DFT results

Si₀.₅Ge₀.₅(100)-(2×1):H (1 H per dimer atom), Ge2H6 adsorbed, slab cell with a surface area of 1.22 nm² by r²SCAN+rVV10 (remark: not checked against measurements; one random arrangement of the alloy) → molecular adsorption energy (negative if bound) -0.37 eV
amorphous SiO₂ surface bearing 4.1 OH groups per nm², 1,2-ethanedithiol adsorbed, slab cell with a surface area of 1.45 nm² by HSE06-D3(BJ)//r²SCAN+rVV10 (remark: not checked against measurements; one patch of a glass that a learned potential made; the slab has a lower form) → molecular adsorption energy (negative if bound) -1.02 eV
clean W(110), (dimethylamino)dimethyl(3,3,3-trifluoropropyl)silane adsorbed, slab cell with a surface area of 1.13 nm² by RPBE//r²SCAN+rVV10 (remark: not checked against measurements) → molecular adsorption energy (negative if bound) 0.74 eV
clean Cu(111), hexafluoroacetylacetone (enol) adsorbed, slab cell with a surface area of 0.88 nm² by RPBE//r²SCAN+rVV10 (remark: not checked against measurements) → molecular adsorption energy (negative if bound) 1.86 eV
clean Mo(110), MoO2Cl2 adsorbed on a full inhibitor layer of methanesulfonic acid (bound by MeSO3H → CH3SO3* + ½ H2; 5.9 per nm²), less one molecule per cell,, slab cell with a surface area of 1.54 nm² by r²SCAN+rVV10 (remark: not checked against measurements; the reference layer relaxed to a lower form) → molecular adsorption energy (negative if bound) -1.35 eV
amorphous HfO2 with 6.7 OH per nm², tetrakis(dimethylamido)hafnium adsorbed on a full inhibitor layer of ethanethiol (bound by EtSH + OH* → C2H5S* + H2O; 3.3 per nm²), less one molecule per cell,, 1.19 nm² cell by rev-vdW-DF2//r²SCAN+rVV10 (remark: not checked against measurements; one patch of a glass that a learned potential made) → molecular adsorption energy (negative if bound) -1.06 eV
clean Ru(0001), tricarbonyl(1,3-cyclohexadiene)ruthenium adsorbed on a full inhibitor layer of butylphosphonic acid (bound by BuPO3H2 → PC4H10O3* + ½ H2; 5.7 per nm²), slab cell with a surface area of 1.57 nm² by r²SCAN+rVV10 (remark: not checked against measurements; the reference layer relaxed to a lower form) → molecular adsorption energy (negative if bound) -0.48 eV
bare (100) face of TiN, RuO4 adsorbed on a full inhibitor layer of thiophene (bound by thiophene → C4H3S* + ½ H2; 3.9 per nm²), slab cell with a surface area of 1.78 nm² by r²SCAN+rVV10 (remark: not checked against measurements; its electronic state is in doubt) → molecular adsorption energy (negative if bound) -4.23 eV
(3 NH₂ + 1 NH₃) per 4 top Al atoms on AlN(0001), dimethylbis(methylcyclopentadienyl)hafnium adsorbed, slab cell with a surface area of 1.00 nm² by optB88-vdW//r²SCAN+rVV10 (remark: not checked against measurements; the polar slab has an unscreened field) → molecular adsorption energy (negative if bound) -0.94 eV
amorphous Al₂O₃ surface bearing 7.2 OH groups per nm², SiH2Cl2 adsorbed, slab cell with a surface area of 1.11 nm² by ωB97M-V//r²SCAN+rVV10 (remark: not checked against measurements; includes a surface proton's move; one patch of a glass that a learned potential made; the slab has a lower form) → molecular adsorption energy (negative if bound) -1.15 eV
Mo native oxide, modeled as a-MoO₃ with 4.1 OH/nm², tetrakis(dimethylamido)hafnium adsorbed on a full inhibitor layer of butanethiol (bound by BuSH + OH* → C4H9S* + H2O; 4.1 per nm²), less one molecule per cell,, slab cell with a surface area of 1.46 nm² by r²SCAN+rVV10 (remark: not checked against measurements; one patch of a glass that a learned potential made) → molecular adsorption energy (negative if bound) -0.98 eV
amorphous Ta₂O₅ surface bearing 4.7 OH groups per nm², bis(ethylcyclopentadienyl)ruthenium adsorbed, slab cell with a surface area of 1.27 nm² by optB88-vdW//r²SCAN+rVV10 (remark: not checked against measurements; one patch of a glass that a learned potential made; the slab has a lower form) → molecular adsorption energy (negative if bound) -1.55 eV